β-Si3N4(0001) with 6.0 NH2 and 6.0 NH per nm², band of the N-H stretch of weakly hydrogen-bonded NH bonded to two Si (one mode per cell) at the reacting site before the step N-MoF5* + NH3 → N-MoF4(NH2)* + HF (earlier: MoF6 binds at N-H and loses F as HF; one surface proton had also moved), 1.5 nm² cell by PBEsol (remark: not checked against measurements; rough, from few k-points) => in-plane infrared intensity I_x + I_y per cell 490 km/mol
alpha-quartz O2Si, C substituting for Si, best-case growth conditions for incorporation, μ_C = -1.89 eV and μ_Si = -6.86 eV with the elemental standard states as zero by r²SCAN with HSE06 band edges + a polaron self-interaction correction (remark: not checked against measurements) => ΔE_f(q = +1) with the Fermi energy at the VBM 0.06 eV
non-crystalline In–Ga–Zn oxide with [In]:[Ga]:[Zn] = 5:1:6, O atom (bonded to 1 In and 3 Zn; 3.51 Å from the defect) at interstitial H (charge +1; as a hydroxyl; nearest metals Zn at 2.4 Å, Zn at 2.4 Å, In at 2.5 Å, Zn at 2.8 Å and In at 2.9 Å) by LAK on r²SCAN geometries (remark: such values missed their lab check; a learned potential made the glass) => C_Q (e²qQ/h) of ¹⁷O -2.82 MHz
amorphous HfO2 with 6.7 OH/nm², reaction [C2H2N3]* + Hf(NMe2)4 → NMe2* + [C2H2N3]Hf(NMe2)3* (Hf(NMe2)4 = tetrakis(dimethylamido)hafnium) at a full inhibitor layer of 1,2,4-triazole (bound by triazole + OH* → C2H2N3* + H2O; 4.2 per nm²), in-plane cell area 1.19 nm² by ωB97M-V//r²SCAN+rVV10 (remark: not checked against measurements; an unconfirmed saddle; one patch of a glass that a learned potential made) => transition-state energy relative to the separated reactants -0.26 eV, E_a from the adsorbed state 1.20 eV